{"compound": "α-cristobalite SiO2(101) slab with single (Q3) silanols at a coverage of 4.9 nm⁻²", "system": "N atom (in C7H14HfN3; bonded to 2 H, N and Hf) of the adsorbed product of the step O-Hf(C5H5)(NMe2)2* + N2H4 → O-Hf(C5H5)(NMe2)(NHNH2)* + HNMe2 (earlier: HfCp(NMe2)3 binds at O-H and loses NMe2 as HNMe2), adsorbed at an areal density of 0.61/nm²", "method": "PBEsol ΔSCF on r2SCAN+rVV10 geometries", "remark": "its lab check passed, but had no case like this; the product may have lower forms", "core-level N 1s binding energy (from the vacuum level of the adsorbate-free surface, calibrated to one measured line) [eV]": 406.76}
{"compound": "amorphous In-Ga mixed oxide with a molar In-to-Ga ratio of 1:5", "system": "O atom (bonded to 3 Ga; 2.61 Å from the defect) at an O vacancy with one H 2.8 Å away (charge -1; as H on metal; the missing O was bonded to 3 Ga; the metals nearest to the vacant site are Ga at 1.5 Å, Ga at 1.7 Å, Ga at 2.2 Å, Ga at 3.2 Å and Ga at 3.3 Å)", "method": "r2SCAN meta-GGA", "remark": "such values missed their lab check; a learned potential made the glass; metals trap two of the electrons, and in HSE06 such forms are almost never as stable as charge +1", "quadrupole coupling C_Q of ¹⁷O [MHz]": 6.30, "field-gradient asymmetry η": 0.21}
{"compound": "reactant complex (RC) for the ligand-exchange reaction ScHCl2 + BH3 → ScH2Cl + BH2Cl in the gas phase", "system": "S = 0", "method": "r2SCAN-D4//ωB97X-D3(BJ)", "remark": "not checked against measurements", "enthalpy at 298 K relative to the separated reactants [kJ/mol]": -254.1}
{"compound": "CH3C(CH2)OH adsorbed on the W (110) facet", "method": "detailed balance with unit sticking on r2SCAN+rVV10//rev-vdW-DF2", "remark": "the same calculation in rev-vdW-DF2 missed its lab check on binding energies", "log10 of the desorption rate constant in s⁻¹ (200 °C)": -7.1, "log10 of the desorption rate constant in s⁻¹ (300 °C)": -2.7, "log10 of the desorption rate constant in s⁻¹ (400 °C)": 0.4}
{"compound": "surface reaction Al(C2H5)3Cl(ads) + RuCl(CO)3(ads) → Al(C2H5)2Cl(ads) + Ru(C2H5)Cl(CO)3(ads) on Al/Ru-terminated RuAl(110)", "method": "r2SCAN+rVV10//rev-vdW-DF2", "remark": "the same calculation in rev-vdW-DF2 missed its lab check; a bond is so stretched that an adsorbate may be little more than its pieces; a lower path, on which other bonds change too, may exist; the barrier may be far too high, as the path may not begin at the reactant's lowest pose; only an estimate, as no saddle converged; the slab's lower magnetic state isn't used", "activation barrier from the separately adsorbed reactants [eV]": 2.13}
{"compound": "ordered Mg0.5Zn0.5O", "space_group": "No. 26", "system": "Ba replacing Zn, atomically ordered alloy", "method": "DD-RSH-CAM", "emission width at 300 K (electron capture at charge +1) [eV]": 0.67}
{"compound": "amorphous In-Ga mixed oxide with a molar In-to-Ga ratio of 1:2", "system": "Ga atom (bonded to 5 O at 1.84 to 2.25 Å), defect-free quenched configuration #7", "method": "r2SCAN with semicore states", "remark": "such values missed their lab check; a learned potential made the glass", "quadrupole coupling C_Q of ⁷¹Ga [MHz]": 19.1}
{"compound": "amorphous In-Ga-Zn-O (In:Ga:Zn = 2:3:1)", "system": "In atom (with a share of the trapped electrons; neighbours O at 2.16, 2.16, 2.26 and 2.54 Å; nearest metal Ga at 2.67 Å; 1.78 Å from the defect) at an O vacancy holding one H (charge -1; as H on metal; the missing O was bonded to 1 In and 2 Ga; nearest metals In at 1.8 Å, Ga at 1.8 Å, Ga at 2.4 Å, Zn at 2.8 Å and In at 2.9 Å)", "method": "r2SCAN meta-GGA", "remark": "not checked against measurements; a learned potential made the glass; metals trap two of the electrons, and in HSE06 such forms are almost never as stable as charge +1; without the cell's charged background, about 0.2 eV higher per unit of positive charge; with the core hole its sign may differ", "initial-state In 1s binding-energy shift (relative to its element's mean in the defect-free film) [eV]": 0.57, "initial-state In 1s binding-energy shift (relative to the same atom without the defect) [eV]": 0.26}
{"compound": "third transition state in the aqueous cleavage of the Si-Si bond of Si(OH)3-Si(OH)3 (a cluster model of silicon) by water", "system": "3 further explicit waters, in pure water, associative path; at this point: 3 H transfers", "method": "ωB97M-V/SMD//B3LYP-D4", "intrinsic atomic orbital charge on the central Si [e]": 1.93, "intrinsic atomic orbital charge on the leaving Si [e]": 1.10}
{"compound": "4H-SiC", "space_group": "P63mc", "system": "Cl on C's site next to Sc on Si's site, 4H polytype, charge -1, spin 1/2, on the hexagonal site of C and the quasi-cubic site of Si, about C1 symmetry, nucleus: Cl with 2 Si at 2.14 to 2.38 Å and 1 Sc at 2.33 Å, part of the defect, 2.38 Å from the atom with the most spin", "method": "HSE06 hybrid DFT", "remark": "the isotropic part lacks core polarization; in a test radical the isotropic part was over 25% off the all-electron value", "principal ³⁵Cl hyperfine value (smallest in size) [MHz]": 42.4, "principal ³⁵Cl hyperfine value (middle in size) [MHz]": 44.3, "principal ³⁵Cl hyperfine value (largest in size) [MHz]": 51.0}
{"compound": "elemental ruthenium", "space_group": "No. 194", "system": "P adatom on the (0001) surface, unreconstructed, B step (close-packed, triangular microfacet) on vicinal (01-19), mean terrace width 10.5 Å, alternating A and B steps, one P per 8.1 Å of step, P at the step bonded to 1 Ru of the step foot, 2 Ru of the terrace and 2 Ru of the step edge", "method": "r2SCAN+rVV10 on rescaled PBEsol geometries", "remark": "not checked against measurements", "energy relative to its best terrace site [eV]": -0.37}
{"compound": "amorphous In-Zn mixed oxide with a molar In-to-Zn ratio of 5:1", "system": "O atom (bonded to 2 In and 1 Zn; 3.68 Å from the defect) at an O vacancy (charge 0; the missing O was bonded to 4 In; nearest metals In at 1.9 Å, In at 2.3 Å, In at 2.5 Å, In at 2.7 Å and Zn at 3.1 Å)", "method": "r2SCAN meta-GGA", "remark": "not checked against measurements; a learned potential made the glass; it may ionize in a larger cell; with the core hole its sign may differ", "initial-state O 1s binding-energy shift (relative to its element's mean in the defect-free film) [eV]": 0.10, "initial-state O 1s binding-energy shift (relative to the same atom without the defect) [eV]": -0.29}
{"compound": "gaseous GeCl2(C2H4)", "system": "name: dichloro(ethylene)germanium", "method": "G0W0@ωB97X-D3(BJ)//ωB97X-D3(BJ)", "binding energy of occupied level 1 (counted from the highest, with levels of like energy grouped) [eV]": 9.7, "binding energy of occupied level 2 (counted from the highest, with levels of like energy grouped) [eV]": 11.1, "binding energy of occupied level 3 (counted from the highest, with levels of like energy grouped) [eV]": 11.4, "binding energy of occupied level 4 (counted from the highest, with levels of like energy grouped) [eV]": 12.2, "binding energy of occupied level 5 (counted from the highest, with levels of like energy grouped) [eV]": 12.6, "binding energy of occupied level 6 (counted from the highest, with levels of like energy grouped) [eV]": 13.0}
{"compound": "bimolecular gas-phase exchange Ta(CH3)3Cl2 + GeH4 → TaH(CH3)3Cl + GeH3Cl", "method": "CCSD(T)//ωB97X-D3(BJ)", "remark": "not checked against measurements", "reaction enthalpy at 298 K [kJ/mol]": 121.1}
{"compound": "Er-doped, O-deficient tetragonal Hf0.5Zr0.5O2 (P42/nmc) with Er on 6.25% of cation sites and compensating vacancies on 1.56% of O sites", "system": "Hf15Zr15Er2O63 SQS supercell, one configuration, matched to the polar phase's (001) plane at +2% biaxial strain, own lowest-energy orientation", "method": "r2SCAN meta-GGA", "remark": "the same calculation in r2SCAN+rVV10 missed its lab check; the tetragonal cell is distorted, and is tetragonal only on average", "energy relative to the polar Pca21 film [meV per formula unit]": -32.1}
{"compound": "initially bare Ge(100), with buckled dimers (p(2×2)), then modified (added HF: 0.8 per nm²)", "system": "recoil ejection of H from the surface, kick along the outward normal to the H atom, which has 1 H-Ge bond to the surface and lies 0.14 Å below the highest atom, 1.28 nm² cell at 0 K, one trajectory after a recoil of 3.259 eV", "method": "r2SCAN molecular dynamics", "rise of the H (at 2.29 fs) [Å]": 0.53, "rise of the H (at 5.35 fs) [Å]": 1.05, "rise of the H (at 9.99 fs) [Å]": 1.56, "rise of the H (at 16.61 fs) [Å]": 2.07}
{"compound": "the reaction Ni(iPr-amd)2* + H* → Ni(iPr-amd)* + HiPr-amd* on Ni/Si-terminated NiSi(111) precovered with 2.6 H per nm²", "system": "1.54 nm² cell, HiPr-amd: N,N'-diisopropylacetamidine, iPr-amd: N,N'-diisopropylacetamidinate", "method": "optB88-vdW//rev-vdW-DF2", "remark": "the same calculation in rev-vdW-DF2 missed its lab check on clean surfaces' barriers; the layer rearranges into a higher form than its reference, and a lower one may exist; a lower path may have been missed", "activation barrier from the separately adsorbed reactants [eV]": 0.73}
{"compound": "a-InGaZnO4 obtained at a quenching rate of 3 K ps⁻¹", "system": "In atom (bonded to 5 O; 3.73 Å from the defect) at an O vacancy holding two H (charge 0; as two H on metals; the missing O was bonded to 2 In and 2 Zn; nearest metals In at 2.0 Å, Zn at 2.0 Å, Zn at 2.2 Å, In at 2.7 Å and Ga at 3.3 Å)", "method": "r2SCAN meta-GGA", "remark": "not checked against measurements; a learned potential made the glass; with the core hole its sign may differ", "initial-state In 1s binding-energy shift (relative to its element's mean in the defect-free film) [eV]": -0.03, "initial-state In 1s binding-energy shift (relative to the same atom without the defect) [eV]": 0.18}
{"compound": "SiOCN (amorphous, 11 at% H, model formula Si40O40N18C10H14)", "system": "reaction Si-O + HCl → Si-Cl + H-O of one molecule with one Si-O bond, after reaction at a typical 1.6 Å bond between the Si under attack (4 O neighbors) and the leaving O (2 Si neighbors, bond angle 142°)", "method": "r2SCAN+rVV10", "remark": "the glass is a bond-switching model; the attacked bond doesn't fully break", "distance from the attacked Si to the leaving O [Å]": 1.80, "distance from the attacked Si to the molecule's Cl [Å]": 2.24, "distance from the molecule's Cl to the transferred H [Å]": 2.50, "distance from the leaving O to the transferred H [Å]": 1.03}
{"compound": "clean MgO(100)", "system": "ordered monolayer of the sulfonic acid C12H26O3S (R-SO3H → RSO3* + H*, R = dodecyl, H* on a surface anion), 1-molecule cell, 3.79 molecules/nm²", "method": "r2SCAN+rVV10 on rev-vdW-DF2 geometries", "remark": "this kind of calculation missed its lab check; such changes were mostly too negative", "change in work function on coating (the step in the vacuum level, with no band bending) [eV]": 0.93}
{"compound": "first intermediate in the aqueous cleavage of the Si-O bond of Si(OH)3-OSO2OH (a cluster model of SiO2 in sulfuric acid) by H3PO4 with H3O⁺", "system": "3 further explicit waters, etchant at 1 mol/L, its parts already together, associative path; at this point: adduct", "method": "B3LYP-D4/C-PCM", "Si-O distance (bond to the leaving group) [Å]": 1.683}
{"compound": "ordered AlSb0.5As0.5", "space_group": "No. 115", "system": "Rh replacing Al, atomically ordered alloy", "method": "r2SCAN+rVV10 with HSE06 band edges", "remark": "a charge may not be stable", "highest stable charge [e]": 2}
{"compound": "(10-14) NiCl2 with one additional NiCl2 unit", "system": "reaction Ni(OCH3)2* → Ni(OCH3)2(g) at the added Ni atom (originally bonded to 4 Cl), in-plane supercell area: 1.44 nm2", "method": "HSE06-D3(BJ)//r2SCAN+rVV10", "remark": "not checked against measurements", "desorption energy of the etch product [eV]": 2.19}
{"compound": "ZrSSe/ZrS2 heterobilayer (ZrSSe on top, S-Zr-Se from the bottom) with the top layer slid 1/6 of the long cell diagonal from AbC CaB stacking", "system": "site labels read bottom to top with capitals for anions, layers strained to one common lattice, AbC AbC stacking at 1/3", "method": "r2SCAN+rVV10", "remark": "not checked against measurements", "energy relative to AbC AbC stacking [meV per unit cell]": 47.13, "interlayer spacing between the facing atomic planes [Å]": 3.328, "electrostatic potential step (vacuum above minus below) [mV]": -49.8}
{"compound": "initially clean TiN(100) with 11.2 H atoms added per nm²", "system": "recoil ejection of TiH from the surface, 8.857 eV recoil of TiH as a whole along the outward surface normal, with 4 Ti-N and 1 Ti-H bonds to the surface and Ti 2.67 Å below the highest atom, 0.71 nm² cell, 0 K, single trajectory", "method": "r2SCAN molecular dynamics", "magnetic moment within the TiH's atomic spheres (at 107.63 fs) [μB]": 2.05, "magnetic moment within the TiH's atomic spheres (at 139.13 fs) [μB]": 2.11, "magnetic moment within the TiH's atomic spheres (at 176.63 fs) [μB]": 2.11, "magnetic moment within the TiH's atomic spheres (at 218.63 fs) [μB]": 2.10}
{"compound": "an interstitial O2 molecule in amorphous Ga-Zn oxide (Ga:Zn = 5:1)", "system": "at a site beside a void where it rests at charge 0 as a triplet O2 molecule, with O bonded to no metal, and O bonded to no metal", "method": "HSE06 hybrid DFT", "remark": "a learned potential made the glass; not checked against measurements, and a related check on crystals missed; one site in one model", "effective correlation energy U [eV]": -0.29}
{"compound": "zinc-blende GaP", "space_group": "F-43m", "system": "N on P's site next to Si on Ga's site, charge 0, C3v symmetry, local vibrational mode: the 2nd highest of 2, shared by the defect's N and Si, 2-fold degenerate", "method": "PBEsol at r2SCAN's lattice", "harmonic wavenumber (64-site cell, one k-point) [cm-1]": 418}
{"compound": "tantalum adatom on rhodium (111)", "method": "transition-state theory on PBEsol", "remark": "the same calculation in r2SCAN+rVV10 missed its lab check on barriers", "rate per path of hopping in the easiest direction (25 °C) [s⁻¹]": 220000, "rate per path of hopping in the easiest direction (100 °C) [s⁻¹]": 5.7e+06, "rate per path of hopping in the easiest direction (250 °C) [s⁻¹]": 2.3e+08, "rate per path of hopping in the easiest direction (400 °C) [s⁻¹]": 1.8e+09}
{"compound": "TiAl", "space_group": "P4/mmm", "system": "Ar trapped at a vacancy of Al, Ar next to 4 Ti and 4 Al, including the vacancy's formation, Ar taken from Ar gas, removed Al referred to the pure element", "method": "RPBE on rescaled r2SCAN geometries", "remark": "not checked against measurements; run without spin, though r2SCAN would give the crystal moments", "solution energy (without zero-point energy) [eV]": 6.91, "solution energy (with zero-point energy from r2SCAN) [eV]": 6.94}
{"compound": "ordered Ga0.5Al0.5Sb", "space_group": "No. 115", "system": "Na replacing Al, atomically ordered alloy", "method": "HSE06 hybrid DFT", "remark": "spin-orbit coupling matters here, and is left out; may be too deep", "transition level above valence band (0/-1) [eV]": 0.15, "transition level below conduction band (0/-1) [eV]": 0.94, "transition level above valence band (-1/-2) [eV]": 0.53, "transition level below conduction band (-1/-2) [eV]": 0.56}
{"compound": "Ni_W substitutional defect at the coincidence-site interface of tetragonal-phase WSi2(110) and Ti-terminated TiN(111)", "system": "one solute per 0.71 nm² of interface, lattice-matched at 4:9 surface cells with a 0.2° twist, mismatch strain of 1.2% and 0.4% taken up by TiN", "method": "r2SCAN meta-GGA", "remark": "not checked against measurements; an idealized interface, with no sites tried inside the TiN; the conductor would break within itself first", "free-surface segregation energy from a substitutional site in bulk WSi2 (negative if bound) (solute on the TiN fracture surface) [eV]": -0.64}
{"compound": "In adatom on monolayer 1H-MoS2 (free-standing, one S vacancy in the upper face) under 6% biaxial tension", "method": "r2SCAN+rVV10", "remark": "this method missed its lab check", "binding energy (at its deepest site, against the free atom, positive if bound) [eV]": 3.05, "energy relative to the free atom (at the transition state for passing through) [eV]": 0.26, "energy relative to bulk In (at its deepest site) [eV]": -0.40, "energy relative to bulk In (at the transition state for passing through) [eV]": 2.91, "energy relative to an adatom on the pristine sheet (at its deepest site) [eV]": -0.73, "energy relative to an adatom on the pristine sheet (at the transition state for passing through) [eV]": 2.57}